compound & symmetry & system & method & remark & result \\
\hline
orthorhombic InAl$_2$NP$_2$ & Imm2 & - & HSE06 & doubtful & hole conductivity effective mass (directional harmonic mean) 0.533 m_e \\
orthorhombic Bi$_2$OSF$_2$ & Pmc2$_1$ & - & LDA & - & hole conductivity effective mass (directional harmonic mean) 1.178 m_e \\
Ga2SeS & Pm & sheet, 2 layers & rVV10 & - & hole conductivity effective mass (directional harmonic mean) 2.266 m_e \\
TeSe2 & C2 & sheet, 3 layers & r2SCAN+D3(BJ)+SOC & - & hole conductivity effective mass (directional harmonic mean) 0.358 m_e \\
Bi2I5Br & P1 & - & HSE06+D3(BJ) & - & hole conductivity effective mass (directional harmonic mean) 0.799 m_e; VRH shear modulus G 8.06 GPa; isotropic Young's modulus in the Voigt–Reuss–Hill (VRH) scheme 20.42 GPa; highest phonon frequency at q = 0 for the cell used in the calculation 150.0 cm⁻¹; excess enthalpy over a mechanical mixture of R-3 BiBr$_3$ and R-3 BiI$_3$ 3.855 meV/atom; ν$_{VRH}$ 0.267 \\
monoclinic titanium(II) bromide & Cm & - & rev-vdW-DF2 & doubtful: it relaxed to a cell whose proportions differ from the given one's by over 8% & hole conductivity effective mass (directional harmonic mean) 0.918 m_e \\
monoclinic Ag$_4$SiGeTe$_6$ & Cm & - & r2SCAN & doubtful & hole conductivity effective mass (directional harmonic mean) 0.546 m_e \\
orthorhombic CdGaNO & Pca2$_1$ & - & SOGGA & - & hole conductivity effective mass (directional harmonic mean) 1.329 m_e \\
Tl3SbAs2Te6 & C2/m & - & PBEsol & doubtful: the gap is so narrow that the bands may be inverted & hole conductivity effective mass (directional harmonic mean) 0.170 m_e \\
triclinic Ag$_4$Zn$_2$SnSiO$_8$ & P1 & - & r2SCAN & doubtful & hole conductivity effective mass (directional harmonic mean) 3.019 m_e \\
orthorhombic lead monoxide & Pnma & two-dimensional crystal, thickness 1 layer & vdW-DF & doubtful & hole conductivity effective mass (directional harmonic mean) 0.525 m_e \\
tetragonal Tl$_2$ZnSiTe$_4$ & I-42m & - & vdW-DF2 & - & hole conductivity effective mass (directional harmonic mean) 0.594 m_e \\
Al2Si2SO5 & Cm & - & PBEsol & doubtful & hole conductivity effective mass (directional harmonic mean) 2.049 m_e \\
NaSc2NbN4 & Fmm2 & - & PBEsol & doubtful & hole conductivity effective mass (directional harmonic mean) 1.712 m_e \\
rhombohedral Pb$_3$CdS$_2$Se$_2$ & R-3m & - & r2SCAN+rVV10 & - & hole conductivity effective mass (directional harmonic mean) 0.331 m_e \\
BaAuBiSe3 & P21/m & - & WC & - & hole conductivity effective mass (directional harmonic mean) 1.189 m_e \\